{"formula": "Pt2Ga3", "sg": "P-3m1", "xc": "r²SCAN", "energy of formation [eV per atom]": -0.64}
{"formula": "GaAs, doped with 10^17.3 cm⁻³ C, grown at 600 °C with anion share 0", "xc": "VASP (PBEsol with hybrid band edges)", "log10 of the holes per cm³": 17.27, "acceptor level [eV]": 0.0205, "log10 of the compensating charge per cm³": 12.57, "supersaturation [eV]": 0.946}
{"formula": "InLa3B", "sg": "Pm-3m, cubic", "case": "(110)-oriented surface", "xc": "r2SCAN+rVV10", "surface energy [J/m²]": 0.93}
{"formula": "costibite CoSbS", "sg": "Pmn21", "xc": "r2SCAN+rVV10", "density [g/cm³]": 7.00, "energy above competing phases [meV/atom]": 13, "cohesive energy [eV/atom]": 4.01, "states at Fermi level [per eV per atom]": 0.05, "measured": "density 6.89 g/cm³ (costibite, calculated from X-ray cell)"}
{"formula": "ThPd2GeSi", "sg": "I4mm", "case": "(001) surface", "xc": "r2SCAN+rVV10", "surface energy [J/m²]": 1.64}
{"formula": "platinum on (110)-oriented GaP capped with 3 atomic layers of silicon", "xc": "Our DFT code (LDA)", "electron barrier [eV]": 1.57, "log10 of the density of mid-gap states [per eV and cm²]": 13.69, "work of separation [J/m²]": 2.61}
{"formula": "KTlO", "sg": "C2/m", "xc": "r2SCAN+rVV10", "density [g/cm³]": 6.33, "energy above competing phases [meV/atom]": -95, "cohesive energy [eV/atom]": 3.17}
{"formula": "BiTlCl6", "sg": "C2/m, monoclinic", "xc": "vdW-DF3-opt2", "volume [Å³ per atom]": 28.3}